triclinic TaCd8Hg7Te8Se8 [P1, #1]; r²SCAN+rVV10; B0 42 GPa
tetragonal Ga2FeMn [I4/mmm, #139]; DFT-r2SCAN; mean atomic volume 13.4 Å³/atom
orthorhombic WPr2N4 [Fddd, #70]; DFT-r2SCAN (remark: 4f moments left out); net magnetic moment μ 0.00 μB/atom
monoclinic ZrHfO4 [P2_1/c, #14], (11-1) surface plane; HSE06, as a correction to r²SCAN+rVV10; IP_HSE06 8.44 eV; electron affinity χ of the lowest-energy surface calculated with HSE06 3.05 eV